Relaxed structures from a DFT study of the As vacancy at the As core of the Frank partial of vacancy type in GaAs (F-43m)

They can include metastable forms and reference structures, such as a clean host or a free molecule. Learned potentials proposed many of the starting structures, and made any amorphous part.

The defect in the dipole's cell (As307Ga308, charge +3), relaxed in r2SCAN:
615
Lattice="21.3215 -21.2769 -1.8854 20.0624 21.2769 1.9412 0 0 16.0337" pbc="T T T"
Ga 10.261 -3.617 -0.057
Ga 26.262 -11.034 0.047
As 26.281 -8.581 0.045
Ga 28.536 -7.635 0.027
Ga 7.859 -6.62 0.042
As 28.519 -5.225 0.032
Ga 24.019 -4.541 0.046
As 7.899 -4.139 0.03
Ga 30.564 -3.903 0.045
Ga 3.337 -2.951 0.028
As 24.123 -2.108 0.04
Ga 29.569 -1.71 0.04
Ga 26.392 -1.229 0.024
As 3.476 -0.465 0.032
As 19.086 -18.345 0.091
Ga 21.464 -17.575 0.093
As 21.555 -15.114 0.076
Ga 23.903 -14.327 0.068
Ga 16.932 -14.096 0.079
As 23.947 -11.868 0.059
As 16.99 -11.626 0.071
Ga 19.336 -10.947 0.068
Ga 12.428 -10.389 0.075
As 19.376 -8.496 0.062
As 12.442 -7.922 0.082
Ga 21.699 -7.753 0.057
As 33.072 -7.516 0.058
Ga 14.802 -7.352 0.071
Ga 35.267 -6.295 0.068
As 21.716 -5.307 0.052
As 14.838 -4.89 0.071
Ga 17.204 -4.332 0.06
As 35.277 -3.763 0.06
Ga 37.63 -2.865 0.061
As 17.266 -1.907 0.07
Ga 19.592 -1.168 0.061
As 37.702 -0.366 0.051
As 12.006 3.626 1.921
As 9.55 9.904 1.947
Ga 29.675 -10.652 2.044
As 29.757 -8.19 2.048
As 25.157 -5.315 2.047
As 11.324 -4.426 2.049
Ga 27.422 -4.399 2.035
As 4.505 -3.809 2.032
Ga 6.891 -3.118 2.037
As 27.744 -1.968 2.035
As 13.668 -1.47 2.023
Ga 23.025 -1.244 2.046
As 7.161 -0.581 2.02
As 34.064 -0.32 2.043
Ga 4.766 0.344 2.012
Ga 31.883 0.991 2.031
As 23.019 1.183 2.04
As 16.24 1.315 2.03
Ga 25.331 1.958 2.033
Ga 18.559 2.12 2.038
As 4.897 2.837 2
As 32.156 3.478 2.022
Ga 7.255 3.681 2.014
Ga 34.537 4.032 2.025
As 25.322 4.366 2.025
As 18.583 4.54 2.045
Ga 27.665 4.94 2.021
Ga 14.026 5.086 1.97
Ga 20.879 5.319 2.032
As 7.268 6.205 1.962
As 34.642 6.524 2.013
Ga 9.457 7.414 1.961
As 27.73 7.376 2.007
As 14 7.504 1.965
As 20.857 7.754 1.998
Ga 30.107 7.879 2.009
Ga 16.263 8.515 1.977
Ga 23.175 8.494 2.001
As 30.123 10.343 2
As 23.191 10.936 1.987
As 16.274 10.966 1.966
Ga 11.679 11.263 1.958
Ga 25.531 11.62 1.99
Ga 18.587 11.84 1.975
As 25.56 14.071 1.978
As 18.62 14.299 1.964
Ga 20.962 15.097 1.971
As 21.031 17.559 1.961
As 22.646 -18.402 2.105
Ga 17.922 -17.49 2.095
As 25.072 -15.132 2.082
As 18.045 -15.009 2.082
Ga 20.401 -14.274 2.082
Ga 27.397 -14.264 2.077
As 20.465 -11.811 2.071
As 27.445 -11.775 2.062
As 13.54 -11.321 2.069
Ga 22.798 -11.04 2.066
Ga 15.89 -10.706 2.072
As 22.835 -8.583 2.059
As 15.919 -8.245 2.068
Ga 25.145 -7.765 2.051
Ga 18.272 -7.624 2.064
As 8.965 -7.528 2.053
Ga 11.317 -6.941 2.057
Ga 31.893 -6.819 2.055
As 18.305 -5.184 2.061
Ga 20.623 -4.455 2.057
As 31.892 -4.309 2.05
Ga 13.706 -3.986 2.052
Ga 34.053 -2.957 2.055
As 20.713 -2.016 2.051
Ga 16.13 -1.08 2.062
Ga 38.936 0.45 2.052
As 10.737 6.606 3.879
As 19.955 20.872 3.948
As 12.445 -7.911 4.038
Ga 28.514 -7.601 4.046
As 28.506 -5.201 4.048
Ga 3.341 -2.943 4.027
As 17.277 -1.909 4.041
Ga 29.569 -1.708 4.019
Ga 19.602 -1.16 4.042
As 3.488 -0.459 3.999
Ga 1.139 0.402 3.995
As 30.544 0.496 4.039
Ga 35.354 0.507 4.038
As 26.422 1.146 4.045
Ga 21.898 2.031 4.037
As 8.501 2.846 4.02
As 35.608 3.043 4.033
Ga 3.699 3.674 3.999
As 28.746 4.125 4.043
As 21.947 4.462 4.042
Ga 31.132 4.486 4.038
Ga 24.255 5.206 4.046
Ga 17.455 5.36 4.037
As 31.209 6.948 4.018
Ga 33.571 7.489 4.02
As 24.285 7.637 4.005
As 17.427 7.779 3.995
Ga 12.799 8.092 3.977
Ga 26.625 8.296 3.991
Ga 19.738 8.591 3.999
As 12.866 10.574 3.955
As 26.649 10.734 3.989
As 19.744 11.034 3.983
Ga 29.023 11.276 4.001
Ga 15.093 11.71 3.969
Ga 22.075 11.806 3.987
As 15.132 14.2 3.957
As 22.119 14.263 3.976
Ga 24.473 14.989 3.982
Ga 17.448 15.106 3.965
As 17.491 17.579 3.954
Ga 19.856 18.394 3.96
As 19.088 -18.344 4.105
Ga 21.467 -17.578 4.112
As 21.552 -15.115 4.092
Ga 23.898 -14.33 4.092
Ga 16.93 -14.102 4.083
As 23.94 -11.869 4.076
As 16.99 -11.632 4.072
Ga 26.251 -11.029 4.068
Ga 19.336 -10.949 4.074
Ga 12.435 -10.378 4.057
As 26.273 -8.575 4.061
As 19.378 -8.497 4.067
Ga 21.701 -7.755 4.063
As 33.073 -7.506 4.057
Ga 14.803 -7.337 4.06
Ga 7.872 -6.597 4.058
Ga 35.268 -6.288 4.067
As 21.721 -5.309 4.059
As 14.83 -4.87 4.057
Ga 24.024 -4.544 4.053
Ga 17.202 -4.335 4.061
As 7.921 -4.1 4.061
Ga 30.563 -3.9 4.052
As 35.277 -3.758 4.057
Ga 37.63 -2.861 4.067
As 24.125 -2.11 4.051
Ga 26.397 -1.236 4.051
As 37.702 -0.363 4.055
Ga 8.226 0.3 4.112
As 19.586 1.27 4.068
Ga 15.518 2.224 4.109
As 15.14 4.537 4.065
Ga 10.291 -3.582 4.152
Ga 12.71 -1.005 4.213
Ga 10.768 4.025 4.2
As 10.361 -1.081 4.808
Ga 28.633 1.834 4.798
Ga 9.502 7.394 5.866
As 9.556 9.902 5.904
Ga 11.677 11.275 5.943
Ga 29.683 -10.657 6.02
As 29.759 -8.19 6.039
As 4.473 -3.82 6.036
As 6.944 -0.561 6.048
Ga 4.651 0.371 6.022
Ga 31.941 0.866 6.041
As 22.968 1.171 6.039
Ga 25.251 1.916 6.035
As 4.907 2.852 6.005
As 32.153 3.412 6.03
Ga 7.293 3.694 6.03
Ga 34.522 4.021 6.035
As 25.365 4.347 6.029
Ga 27.692 5.073 6.025
Ga 20.836 5.311 6.037
As 7.288 6.216 5.956
As 34.639 6.514 6.026
As 13.995 7.482 5.988
As 27.716 7.472 6.014
As 20.864 7.748 6.001
Ga 30.111 7.898 6.016
Ga 16.246 8.507 5.999
Ga 23.182 8.499 6.005
As 30.132 10.357 6.007
As 23.196 10.942 5.992
As 16.274 10.962 5.978
Ga 25.542 11.612 5.997
Ga 18.586 11.839 5.984
As 25.574 14.074 5.989
As 18.621 14.3 5.971
Ga 20.963 15.1 5.976
As 21.035 17.562 5.964
As 22.666 -18.4 6.12
Ga 17.917 -17.489 6.104
As 25.093 -15.133 6.097
As 18.039 -15.006 6.092
Ga 20.393 -14.272 6.092
Ga 27.432 -14.277 6.09
As 20.46 -11.809 6.081
As 27.454 -11.782 6.071
As 13.53 -11.301 6.074
Ga 22.792 -11.036 6.078
Ga 15.888 -10.715 6.07
As 22.833 -8.58 6.07
As 15.915 -8.26 6.056
Ga 25.142 -7.758 6.065
Ga 18.266 -7.629 6.069
As 8.969 -7.549 6.059
Ga 11.35 -7.073 6.066
Ga 31.89 -6.811 6.055
As 25.155 -5.31 6.06
As 18.299 -5.191 6.064
As 11.406 -4.628 6.065
Ga 20.617 -4.461 6.059
Ga 27.419 -4.394 6.057
As 31.894 -4.296 6.057
Ga 13.754 -4.048 6.104
Ga 6.836 -3.114 6.052
Ga 34.07 -2.966 6.062
As 20.684 -2.024 6.056
As 27.768 -1.967 6.051
Ga 23.003 -1.256 6.052
Ga 16.274 -1.08 6.077
As 34.127 -0.349 6.051
Ga 38.944 0.45 6.061
Ga 18.499 2.122 6.092
As 18.526 4.542 6.062
Ga 13.875 5.05 6.105
As 13.913 -1.579 6.196
As 16.157 1.322 6.209
As 12.058 3.422 6.173
As 10.375 -1.144 7.337
Ga 28.633 1.834 7.27
As 10.685 6.829 7.894
As 7.908 -4.137 8.034
Ga 10.269 -3.595 7.967
Ga 3.344 -2.943 8.043
Ga 26.396 -1.233 8.041
As 3.491 -0.457 8.048
Ga 8.316 0.267 7.955
Ga 1.144 0.405 8.031
As 30.541 0.497 8.041
As 26.423 1.149 8.029
As 8.557 2.862 8.024
As 35.605 3.041 8.041
Ga 3.732 3.672 8.018
As 28.748 4.129 8.01
As 21.946 4.459 8.032
Ga 31.134 4.486 8.018
Ga 24.252 5.204 8.011
As 31.209 6.95 8.018
Ga 33.567 7.503 8.023
As 24.277 7.634 8.014
As 17.452 7.778 7.994
Ga 12.81 8.177 7.97
Ga 26.618 8.288 8.033
Ga 19.751 8.592 7.999
As 12.865 10.634 7.956
As 26.64 10.725 8.012
As 19.751 11.036 7.988
Ga 29.01 11.264 8.009
Ga 15.101 11.741 7.972
Ga 22.078 11.805 7.994
As 15.136 14.225 7.963
As 22.114 14.26 7.982
Ga 24.463 14.982 7.987
Ga 17.456 15.12 7.971
As 17.497 17.591 7.96
Ga 19.867 18.403 7.967
As 19.981 20.88 7.956
As 19.084 -18.343 8.11
Ga 21.462 -17.574 8.113
As 21.551 -15.112 8.097
Ga 23.897 -14.324 8.092
Ga 16.929 -14.093 8.093
As 23.942 -11.864 8.082
As 16.986 -11.622 8.082
Ga 26.255 -11.023 8.072
Ga 19.333 -10.946 8.083
Ga 12.423 -10.393 8.089
As 26.277 -8.572 8.069
As 19.374 -8.495 8.076
As 12.439 -7.93 8.095
Ga 21.697 -7.752 8.073
Ga 28.53 -7.621 8.059
As 33.068 -7.483 8.067
Ga 14.812 -7.403 8.068
Ga 7.859 -6.617 8.055
Ga 35.269 -6.278 8.08
As 21.715 -5.306 8.066
As 28.514 -5.215 8.059
As 14.862 -4.968 8.077
Ga 24.019 -4.542 8.063
Ga 17.212 -4.349 8.078
Ga 30.565 -3.903 8.066
As 35.277 -3.752 8.075
Ga 37.632 -2.859 8.077
As 24.124 -2.109 8.055
As 17.287 -1.931 8.106
Ga 29.57 -1.709 8.059
Ga 19.602 -1.182 8.079
Ga 12.684 -0.602 8.124
As 37.702 -0.362 8.067
Ga 35.353 0.505 8.065
As 19.631 1.249 8.059
Ga 21.925 2.027 8.053
Ga 10.728 4.308 8.077
As 15.123 4.513 8.12
Ga 17.405 5.356 8.073
Ga 14.977 2.129 8.255
As 12.615 1.731 8.867
Ga 9.46 7.535 9.858
As 9.527 9.994 9.929
As 4.496 -3.822 10.044
Ga 6.879 -3.15 10.04
As 7.155 -0.634 10.014
Ga 4.788 0.336 10.029
Ga 31.88 0.992 10.05
Ga 25.344 1.957 10.046
As 4.958 2.834 10.028
As 32.154 3.478 10.039
Ga 7.359 3.643 10.027
Ga 34.535 4.032 10.042
As 25.327 4.364 10.031
As 18.569 4.528 10.04
Ga 27.668 4.938 10.033
Ga 20.861 5.317 10.033
As 7.327 6.2 9.979
As 34.64 6.524 10.03
As 27.728 7.374 10.021
As 14.09 7.644 9.964
As 20.855 7.752 10.014
Ga 30.105 7.875 10.024
Ga 23.172 8.493 10.016
Ga 16.338 8.583 9.991
As 30.12 10.337 10.014
As 23.19 10.936 10.002
As 16.305 11.018 9.979
Ga 11.677 11.308 9.951
Ga 25.53 11.62 10.006
Ga 18.612 11.867 9.988
As 25.56 14.071 9.993
As 18.634 14.32 9.978
Ga 20.974 15.11 9.984
As 21.04 17.569 9.975
As 22.654 -18.404 10.116
Ga 17.917 -17.487 10.112
As 25.083 -15.138 10.092
As 18.039 -15.004 10.1
Ga 20.395 -14.271 10.1
Ga 27.415 -14.273 10.065
As 20.46 -11.807 10.09
As 27.449 -11.781 10.076
As 13.537 -11.324 10.084
Ga 22.792 -11.035 10.085
Ga 15.89 -10.715 10.091
Ga 29.678 -10.656 10.067
As 22.831 -8.579 10.079
As 15.918 -8.261 10.089
As 29.761 -8.194 10.075
Ga 25.141 -7.759 10.074
Ga 18.269 -7.633 10.083
As 8.95 -7.548 10.066
Ga 11.299 -6.959 10.07
Ga 31.894 -6.816 10.079
As 25.154 -5.311 10.069
As 18.308 -5.196 10.083
As 11.314 -4.466 10.066
Ga 20.624 -4.46 10.075
Ga 27.422 -4.399 10.066
As 31.891 -4.306 10.073
Ga 13.725 -4.139 10.07
Ga 34.053 -2.955 10.074
As 20.72 -2.024 10.073
As 27.744 -1.967 10.061
As 13.73 -1.744 10.058
Ga 23.029 -1.248 10.064
Ga 16.108 -1.099 10.082
As 34.063 -0.319 10.061
Ga 38.937 0.452 10.068
As 23.039 1.178 10.052
As 16.314 1.29 10.071
Ga 18.575 2.106 10.062
Ga 13.986 5.26 10.144
As 11.572 4.735 10.585
As 12.813 1.459 11.34
As 10.831 6.84 11.748
Ga 12.873 8.253 11.939
Ga 3.337 -2.953 12.04
Ga 29.569 -1.711 12.043
As 3.481 -0.469 12.004
Ga 1.138 0.4 12.008
Ga 21.926 2.028 12.048
Ga 15.111 2.116 11.979
Ga 3.713 3.665 12.002
As 21.963 4.459 12.032
Ga 24.264 5.204 12.05
Ga 17.486 5.361 12.043
As 31.206 6.947 12.035
Ga 33.567 7.488 12.036
As 24.282 7.634 12.02
As 17.446 7.784 12.012
Ga 26.62 8.29 12.005
Ga 19.748 8.596 12.021
As 12.884 10.682 11.965
As 26.641 10.725 12.004
As 19.749 11.039 11.999
Ga 29.013 11.263 12.015
Ga 15.123 11.758 11.982
Ga 22.077 11.805 12.004
As 15.142 14.233 11.972
As 22.116 14.261 11.992
Ga 24.467 14.98 11.999
Ga 17.46 15.123 11.98
As 17.496 17.591 11.969
Ga 19.861 18.399 11.974
As 19.957 20.876 11.96
As 19.085 -18.345 12.118
Ga 21.464 -17.579 12.119
As 21.552 -15.116 12.104
Ga 23.9 -14.33 12.096
Ga 16.927 -14.099 12.104
As 23.942 -11.869 12.089
As 16.985 -11.629 12.098
Ga 26.254 -11.03 12.08
Ga 19.332 -10.948 12.095
Ga 12.43 -10.384 12.074
As 26.275 -8.577 12.078
As 19.373 -8.497 12.09
As 12.441 -7.923 12.053
Ga 21.696 -7.753 12.084
Ga 28.524 -7.617 12.078
As 33.073 -7.506 12.083
Ga 14.807 -7.372 12.099
Ga 7.849 -6.624 12.071
Ga 35.27 -6.286 12.09
As 21.717 -5.308 12.081
As 28.511 -5.213 12.075
As 14.843 -4.929 12.098
Ga 24.019 -4.542 12.075
Ga 17.201 -4.342 12.081
As 7.888 -4.147 12.07
Ga 30.564 -3.904 12.079
As 35.278 -3.757 12.076
Ga 37.632 -2.861 12.085
As 24.123 -2.109 12.074
As 17.277 -1.924 12.06
Ga 19.595 -1.173 12.061
Ga 26.393 -1.234 12.071
Ga 12.695 -0.829 12.086
As 37.701 -0.363 12.071
Ga 8.209 0.124 12.136
As 30.542 0.494 12.058
Ga 35.352 0.506 12.056
As 26.419 1.148 12.068
As 19.633 1.256 12.067
As 8.547 2.615 12.06
As 35.604 3.044 12.05
As 28.743 4.123 12.06
As 15.223 4.496 12.061
Ga 31.128 4.484 12.056
Ga 10.253 -3.634 12.168
Ga 11.044 2.943 12.156
As 10.334 -1.201 12.787
Ga 28.631 1.832 12.82
As 7.294 6.158 13.934
Ga 9.511 7.3 13.877
As 9.59 9.835 13.894
Ga 29.723 -10.738 14.046
Ga 4.628 0.349 14.033
As 16.195 1.339 14.029
Ga 18.509 2.122 14.044
As 4.91 2.829 14.003
As 32.15 3.412 14.048
Ga 7.308 3.629 14.005
As 25.36 4.348 14.045
As 18.601 4.54 14.037
Ga 27.688 5.07 14.042
Ga 20.889 5.313 14.036
As 34.636 6.515 14.044
As 13.978 7.51 13.98
As 27.713 7.469 14.03
As 20.869 7.75 14.022
Ga 30.107 7.895 14.033
Ga 16.253 8.511 14.008
Ga 23.183 8.497 14.024
As 30.127 10.353 14.024
As 23.191 10.936 14.011
As 16.274 10.967 13.992
Ga 11.682 11.273 13.973
Ga 25.534 11.598 14.015
Ga 18.588 11.841 13.999
As 25.556 14.053 14.006
As 18.619 14.301 13.987
Ga 20.961 15.097 13.992
As 21.031 17.559 13.98
As 22.656 -18.404 14.126
Ga 17.918 -17.489 14.12
As 25.093 -15.139 14.097
As 18.041 -15.007 14.109
Ga 20.396 -14.273 14.106
Ga 27.434 -14.287 14.078
As 20.461 -11.81 14.098
As 27.463 -11.798 14.073
As 13.529 -11.301 14.093
Ga 22.793 -11.038 14.092
Ga 15.886 -10.712 14.103
As 22.832 -8.581 14.087
As 15.913 -8.255 14.104
As 29.78 -8.25 14.058
Ga 25.141 -7.76 14.08
As 8.965 -7.552 14.076
Ga 18.264 -7.627 14.094
Ga 11.349 -7.082 14.083
Ga 31.893 -6.829 14.085
As 25.154 -5.312 14.078
As 18.296 -5.19 14.089
As 11.402 -4.645 14.079
Ga 20.614 -4.459 14.084
Ga 27.418 -4.393 14.074
As 31.898 -4.31 14.08
Ga 13.739 -4.019 14.097
As 4.454 -3.839 14.054
Ga 6.815 -3.158 14.07
Ga 34.071 -2.972 14.083
As 20.68 -2.024 14.08
As 27.764 -1.966 14.07
As 13.873 -1.557 14.093
Ga 22.998 -1.254 14.074
Ga 16.239 -1.062 14.074
As 6.894 -0.623 14.075
As 34.126 -0.351 14.07
Ga 38.942 0.449 14.077
Ga 31.94 0.866 14.059
As 22.966 1.172 14.067
Ga 25.249 1.919 14.06
Ga 34.52 4.022 14.053
Ga 14.057 5.085 14.081
As 12.048 3.558 14.351
As 10.3 -1.173 15.312
Ga 28.631 1.836 15.292
Ga 12.592 -0.597 15.953
Ga 8.26 0.254 15.955
Ga 1.133 0.4 16.048
As 8.474 2.86 16.048
Ga 3.716 3.667 16.009
As 28.744 4.131 16.031
Ga 31.131 4.487 16.037
Ga 24.258 5.202 16.034
Ga 17.577 5.405 16.049
As 10.64 6.798 15.96
As 31.208 6.951 16.036
Ga 33.566 7.504 16.042
As 24.279 7.632 16.033
As 17.459 7.809 16.013
Ga 12.8 8.133 15.991
Ga 19.76 8.611 16.019
As 12.858 10.599 15.984
As 26.639 10.722 16.03
As 19.752 11.046 16.007
Ga 29.009 11.262 16.027
Ga 15.093 11.723 15.992
Ga 22.079 11.805 16.013
As 15.133 14.211 15.983
As 22.106 14.256 16.001
Ga 24.453 14.968 16.003
Ga 17.452 15.112 15.99
As 17.495 17.585 15.979
Ga 19.865 18.397 15.984
As 19.978 20.876 15.97
As 30.541 0.496 16.058
Ga 35.354 0.504 16.082
As 26.42 1.152 16.052
As 19.598 1.262 16.057
As 12.767 1.939 16.139
Ga 21.904 2.03 16.075
Ga 15.203 2.197 16.058
As 35.606 3.04 16.057
Ga 10.555 4.339 16.113
As 21.952 4.461 16.055
As 15.331 4.561 16.058
Ga 26.619 8.287 16.052
